Simulation summary

K2SrSb2O7 [I4/mmm] | DFT (PBEsol) | C13: 43.10 GPa | C33: 135.6 GPa | C44: 32.17 GPa | ν (Hill average): 0.258 | polycrystalline longitudinal sound velocity: 5.750 km/s | vt (polycrystal): 3.285 km/s
CrTa2CN2 [I4/mmm, no. 139] | DFT (PBEsol) | C13: 156.0 GPa | C33: 337.5 GPa | C44: 92.41 GPa | largest single-site spin moment (m_max): 1.692 Bohr magnetons | ν (Hill average): 0.292 | polycrystalline longitudinal sound velocity: 6.115 km/s
VPdS2 [P-6m2, no. 187] | DFT (PBEsol) | C13: 74.87 GPa | C33: 504.7 GPa | C44: 33.96 GPa | ν (Hill average): 0.298 | polycrystalline longitudinal sound velocity: 5.918 km/s | vt (polycrystal): 3.172 km/s
Fe7Sn [I4/mmm, no. 139] | DFT (PBEsol) | C13: 156.9 GPa | C33: 210.6 GPa | C44: 126.9 GPa | largest single-site spin moment (m_max): 2.488 Bohr magnetons | ν (Hill average): 0.309 | polycrystalline longitudinal sound velocity: 5.682 km/s
CsZnCoH6 [P312, no. 149] | DFT (LDA) | C13: 19.18 GPa | C33: 76.61 GPa | C44: 8.16 GPa | ν (Hill average): 0.331 | polycrystalline longitudinal sound velocity: 3.961 km/s | vt (polycrystal): 1.992 km/s
wurtsalt ZnZrN2 [P3m1] | DFT (r2SCAN) | C13: 94.02 GPa | C33: 362.3 GPa | C44: 55.60 GPa | ν (Hill average): 0.300 | polycrystalline longitudinal sound velocity: 7.069 km/s | vt (polycrystal): 3.776 km/s
CaLa2CoO6 [R-3, no. 148] | DFT (PBEsol) | C13: 93.73 GPa | C33: 233.0 GPa | C44: 41.07 GPa | largest single-site spin moment (m_max): 0.763 Bohr magnetons | ν (Hill average): 0.349 | polycrystalline longitudinal sound velocity: 5.669 km/s
Li2TaBiO6 [R3, no. 146] | DFT (PBEsol) | C13: 78.43 GPa | C33: 228.1 GPa | C44: 94.81 GPa | optical transition energy (median): 5.474 eV | ν (Hill average): 0.219 | polycrystalline longitudinal sound velocity: 5.505 km/s